Compound	Symmetry	Functional	Heat of formation [eV per atom]
Hf3SiO8	I-42m	vdW-DF	-3.47